Calculated properties

DFT (PBEsol) run on Cd2Hg2STe3 in Pmm2, neutral point defect H_i, 32-site supercell, all Δμ = 0 relative to the elemental phases finished: formation energy = 0.8 eV
DFT (r2SCAN) run on (1 0 0) YFe4As2 surface in P42/mnm, thickness t = 7.1 Å (remark: doubtful) finished: work function = 4.5 eV
DFT (r2SCAN) run on TiIr6Rh in Fm-3m, Co substituting for Rh, 1 in 4 (remark: doubtful) finished: net spin moment of the cell = 1.848 μB
DFT (PBEsol) run on BaSrCo4O6 in C2/m (remark: doubtful: it relaxed to a cell whose proportions differ from the given one's by over 8%) finished: density of states within about 0.4 eV of the Fermi level = 0.743 states/eV per atom, spin polarisation near the Fermi level = -62.88 %, largest spin moment on one atom = 1.094 μB, energy of mixing from SrCo2O3 and BaCo2O3 in the Cmmm structure = 9.163 meV/atom
DFT (PBEsol) run on (0 1 0) Cs2Pb2STe2 surface in C2/m, thickness t = 5.2 Å finished: ionization energy = 3.5 eV
DFT (r2SCAN) run on potassium cyanide in Pmmn finished: volume = 23 Å³/atom
hybrid DFT (HSE06) run on Ge4Si5C3 in P3m1, neutral Ge-on-C antisite (site 2 of 3), 36-atom cell finished: density of states within about 0.4 eV of the Fermi level = 0.112 states/eV per atom
hybrid DFT (HSE06) run on W2IrCo in P4/mmm, point defect Cu_Co, 1-in-8 replacement finished: density of states within about 0.4 eV of the Fermi level = 0.365 states/eV per atom
DFT (r2SCAN) run on MgTiCuIn, (110) film, about 11 Å thick finished: work function = 4.1 eV
hybrid DFT (HSE06) run on CoPt2Ni3 in P-3m1 finished: density of states within about 0.2 eV of the Fermi level = 0.282 states/eV per atom, spin polarisation near the Fermi level = -8.59 %
hybrid DFT (HSE06) run on Zr3NbBi in C2/m (remark: doubtful: it includes the strain energy of another functional's geometry) finished: formation energy = -0.2 eV/atom
PET-MAD-S 1.6 (machine-learned potential) run on Ni3ZnSi2 in P6/mmm, neutral Si vacancy, 36-atom cell, from the pure elements finished: formation energy = 2.7 eV
DFT (r2SCAN) run on (1 0 0) ordered Sn0.8Ge0.2Te surface in I4, thickness t = 14.7 Å finished: electron affinity = 3.7 eV
hybrid DFT (HSE06) run on BaSr3Cu4O6 in P1 finished: energy of mixing from Ba2Cu2O3 and Sr2Cu2O3 in the C2/m structure = 4.881 meV/atom
DFT (r2SCAN) run on YAlO3 in Pnma, In substituting for Al, 12.5% In finished: calculated widest gap near the Fermi level = 6.274 eV, calculated gap between filled and empty levels = 6.274 eV
r²SCAN+rVV10 run on Ni3CuAl4 in Pmmm, neutral point defect V_Al (next to 4 Cu and 4 Ni), 32-site supercell, all Δμ = 0 relative to the elemental phases finished: formation energy = 2.0 eV
PBEsol+DMFT run on CoBiS2 in C2/m finished: largest lasting moment of a d shell in the paramagnet = 0.047 μB, largest instantaneous moment of a d shell = 1.277 μB, mass enhancement of the quasiparticles = 1.089
HISS run on AuSn2 in C2/c, (001) surface, 10.7 Å film (remark: doubtful) finished: density of states within about 0.2 eV of the Fermi level = 0.415 states/eV per atom
mBJ run on SrPbHf2O6 in Amm2, point defect Se_O (site 4 of 4), 1-in-18 replacement finished: calculated widest gap near the Fermi level = 4.136 eV, calculated gap between filled and empty levels = 4.136 eV
hybrid DFT (HSE06) run on (1 0 0) NbMoO4 surface in I-4m2, thickness t = 6.0 Å finished: calculated band gap = 0.0 eV
OFR2 run on TiNb3C2As2 in P3m1 (remark: doubtful: it includes the strain energy of another functional's geometry) finished: formation energy = -0.9 eV/atom
hybrid DFT (HSE06) run on Y4Ru3Rh in P4/mmm, point defect Co_Ru (site 2 of 3), 1-in-12 replacement finished: density of states within about 0.4 eV of the Fermi level = 0.464 states/eV per atom
r²SCAN+rVV10 run on MgPb3S2Se2 in R-3m finished: mean electron effective mass = 0.26 m_e
WC run on PdPt3S4 in P42/m, neutral S vacancy, 32-atom cell, from the pure elements (remark: doubtful: it includes the strain energy of another functional's geometry) finished: formation energy = 3.7 eV
DFT (r2SCAN) run on lead tetroxide in Pbam, point defect Sc_Pb (site 2 of 2), 1-in-12 replacement finished: substitution energy = -4.4 eV
hybrid DFT (HSE06) run on (0 0 1) Sc3Zr2Co2 surface in C2/m, thickness t = 7.4 Å finished: density of states within about 0.2 eV of the Fermi level = 0.851 states/eV per atom
MACE-MPA-0 (machine-learned potential) run on VNi14Ga in P4/mmm, neutral point defect H_i, 32-site supercell, all Δμ = 0 relative to the elemental phases finished: formation energy = -0.1 eV
PET-OMAD-S (machine-learned potential) run on CaScB4 in P6/mmm finished: formation energy = -0.5 eV/atom
N12 run on delafossite silver indium oxide, point defect Cd_In, 1-in-7 replacement finished: calculated widest gap near the Fermi level = 0.733 eV, calculated gap between filled and empty levels = 0.000 eV; vs experiment: undoped AgInO2 (α, delafossite, R-3m): band gap = 1.9 eV
DFT (LDA) run on (1 0 0) ordered Mg0.5Zn0.5O surface in P4/nmm, thickness t = 9.0 Å finished: electron affinity = 4.3 eV
HISS run on Fe7GaAl4 in P-3m1, (10-10) surface, 7.0 Å film (remark: doubtful: it includes the strain energy of another functional's geometry) finished: surface energy = 1.8 J/m2
B3PW91 run on zirconium oxide in P4/nbm finished: calculated band gap = 6.0 eV; vs experiment: ZrO2 (phase not stated): band gap = 5.68 eV